First-principles data

HSE gives a Sc-for-Mg substitution in Cs4H10Mg3 in No. 64 (site 8f at 0 0.12 0.84) a (+/0) charge transition level above the VBM of 2.91 eV and a (+/0) charge transition level below the CBM of 1.36 eV. r²SCAN+rVV10 with HSE06 band edges gives Mg on In's site in Cs2RbInP2 in Ibam (remark: further charges may be stable) a (0/-) charge transition level above the VBM of 0.50 eV and a (0/-) charge transition level below the CBM of 1.05 eV. HSE gives a Sn-for-Bi substitution in monoclinic Bi2O11Te4 (site 4e at 0.14 0.12 0.08) a (+/-) charge transition level above the VBM of 2.23 eV and a (+/-) charge transition level below the CBM of 1.84 eV. r²SCAN+U gives the (100) face of åkermanite-type CoO7Si2Sr2 (outermost layer O, subsurface Sr) a lowest empty surface level below the bottom of the conduction band of 0.82 eV and an average surface stress (f_xx + f_yy)/2 (positive in tension) of 0.9 N/m.